| compound | case | functional | remark | total Bader charge of the atoms that came from the gas (at the transition state) [e] | total Bader charge of the atoms that came from the gas (with the products adsorbed) [e] |
|---|---|---|---|---|---|
| α-quartz SiO2(0001) at a coverage of 9.7 F nm⁻² | etch step (*O)2SiF2 + CHF3(g) → (*O)SiF3 + *OCHF2 (CHF3 breaking the Si-O back bond), A_cell = 1.44 nm² | r²SCAN+rVV10 | charges from the smooth valence density | -0.07 | -0.24 |